Calculated properties

Sr2ZnAsBi (space group Cmc21, No. 36), Se atom occupying a Bi lattice site (Se_Bi), 1 in 6 by PBEsol => calculated gap between the highest occupied and lowest unoccupied levels 0.000 eV
NaAg2BiBr6 (space group R3, No. 146), Pt atom occupying a Na lattice site (Pt_Na), 1 in 4 by WC => calculated gap between the highest occupied and lowest unoccupied levels 0.000 eV
SrPt4As6 (space group C2/c, No. 15) by N12 => calculated gap between the highest occupied and lowest unoccupied levels 0.099 eV
Y8CoIn3 (space group P63mc), neutral O interstitial, 24-atom cell by HSE06 => calculated gap between the highest occupied and lowest unoccupied levels 0.000 eV
chalcopyrite silver aluminum sulfide (space group I-42d, No. 122), Ir atom occupying an Al lattice site (Ir_Al), 1 in 8 by HSE06 => calculated gap between the highest occupied and lowest unoccupied levels 0.000 eV, total magnetization of the cell 2 μ_B, highest spin magnetic moment among all atomic sites 1.217 μ_B
Cu2SnCl6, Au atom occupying a Cu lattice site (Au_Cu) in a sheet, 1 in 8 by HSE06 => calculated gap between the highest occupied and lowest unoccupied levels 2.436 eV
La2Y2Lu2O9 (space group P-3m1, No. 164), Hf atom occupying an Y lattice site (Hf_Y), 1 in 6 by HSE06 => calculated gap between the highest occupied and lowest unoccupied levels 1.187 eV, highest spin magnetic moment among all atomic sites 0.051 μ_B
Ag2TlAlS4 (space group I-4) by HSE06 => calculated gap between the highest occupied and lowest unoccupied levels 1.573 eV
B2AsP (space group P-4m2, No. 115), neutral vacancy on the As sublattice (V_As), 32-atom cell by HSE06+D3(BJ) => calculated gap between the highest occupied and lowest unoccupied levels 0.000 eV
ordered In0.375Ga0.625As (space group Pm, No. 6), Cd atom occupying an In lattice site (Cd_In) (site 1 of 3), 1 in 6 by LDA => calculated gap between the highest occupied and lowest unoccupied levels 0.000 eV
21R-silicon carbide (space group R3m, No. 160), Br atom occupying a C lattice site (Br_C) (site 1 of 7), 14.3% Br by GFN1-xTB (tight binding) => calculated gap between the highest occupied and lowest unoccupied levels 0.000 eV
HfTe5 (space group Cmcm), Sn substituting for Hf, 1 in 6 by HSE06 => calculated gap between the highest occupied and lowest unoccupied levels 0.000 eV
MgCdHgS3 (space group P3m1, No. 156), Ga atom occupying a Hg lattice site (Ga_Hg) (site 2 of 2), 1 in 6 by revPBE0 => calculated gap between the highest occupied and lowest unoccupied levels 0.000 eV
magnesium boron nitride (space group P63/mmc, No. 194), vanadium atom occupying a Mg lattice site (3-fold site), 1 in 24 by PBE0 => calculated gap between the highest occupied and lowest unoccupied levels 1.680 eV, total magnetization of the cell 3 μ_B, highest spin magnetic moment among all atomic sites 2.007 μ_B
chalcopyrite cadmium tin phosphide, Rh atom occupying a Cd lattice site (Rh_Cd), 1 in 8 by HSE06 => calculated gap between the highest occupied and lowest unoccupied levels 0.000 eV
Zn4S2SeTe (space group P3m1), neutral S vacancy (site 1 of 2), 32-atom cell by PBEsol => calculated gap between the highest occupied and lowest unoccupied levels 0.000 eV
ordered Cd0.5Hg0.5Se0.5Te0.5 (space group P1, No. 1), Ga atom occupying a Hg lattice site (Ga_Hg) (site 2 of 3), 1 in 9 by optB88-vdW => calculated gap between the highest occupied and lowest unoccupied levels 0.000 eV
ε-indium monoselenide (space group P-6m2, No. 187), Cr atom occupying an In lattice site (Cr_In) (site 1 of 2), 6.25% Cr by HSEsol => calculated gap between the highest occupied and lowest unoccupied levels 0.000 eV, total magnetization of the cell 3 μ_B, highest spin magnetic moment among all atomic sites 3.532 μ_B
scheelite-type yttrium orthovanadate (space group I41/a, No. 88), Pt atom occupying a vanadium lattice site (Pt_V), 1 in 4 by HSE06 => calculated gap between the highest occupied and lowest unoccupied levels 1.344 eV, total magnetization of the cell 1 μ_B, highest spin magnetic moment among all atomic sites 0.423 μ_B
FeAg2CuO4 (space group P2/m, No. 10), neutral O self-interstitial (O_i), 32-atom cell by N12 (remark: doubtful: the moment doesn't fit the electron count, so bands are partly filled on this k-mesh) => calculated gap between the highest occupied and lowest unoccupied levels 0.000 eV
CaPdF4 (space group I4/mcm, No. 140), Sr atom occupying a Ca lattice site (Sr_Ca), 1 in 4 by r2SCAN0 => calculated gap between the highest occupied and lowest unoccupied levels 4.596 eV
SC16 gallium arsenide, Li atom occupying a Ga lattice site (Li_Ga), 1 in 32 by r²SCAN => calculated gap between the highest occupied and lowest unoccupied levels 0.000 eV
SrTaF7 (space group P21/m, No. 11), Se atom occupying a F lattice site (Se_F) (site 3 of 5), 1 in 28 by DD-r2SCANH => calculated gap between the highest occupied and lowest unoccupied levels 5.003 eV, total magnetization of the cell 1 μ_B, highest spin magnetic moment among all atomic sites 0.685 μ_B
In6P2As3Sb (space group P1, No. 1) by LDA => calculated gap between the highest occupied and lowest unoccupied levels 0.024 eV
YCd2BiO6 (space group R3, No. 146), neutral vacancy on the Bi sublattice (V_Bi), 40-atom cell by PBEsol => calculated gap between the highest occupied and lowest unoccupied levels 0.000 eV
K2RuBr6 (space group C2/m, No. 12) by LC-ωPBE => calculated gap between the highest occupied and lowest unoccupied levels 7.025 eV, highest spin magnetic moment among all atomic sites 1.794 μ_B
Ni5GaSe2, two-dimensional structure by PBEsol => calculated gap between the highest occupied and lowest unoccupied levels 0.000 eV
In6N5As (space group Cm, No. 8), neutral vacancy on the N sublattice (V_N) (site 2 of 3), 36-atom cell by LDA => calculated gap between the highest occupied and lowest unoccupied levels 0.000 eV
Ba3NiO4 (space group R-3c, No. 167) by r2SCANh => calculated gap between the highest occupied and lowest unoccupied levels 2.706 eV, highest spin magnetic moment among all atomic sites 1.494 μ_B
AgSbS (space group Pnma) by PBEsol+D3(BJ) => calculated gap between the highest occupied and lowest unoccupied levels 0.106 eV
InGa3Sb4 (space group P3m1) by LAK => calculated gap between the highest occupied and lowest unoccupied levels 0.120 eV
In2Al5As4Sb3 (space group Cm), neutral As vacancy (site 4 of 4), 42-atom cell by PBEsol => calculated gap between the highest occupied and lowest unoccupied levels 0.000 eV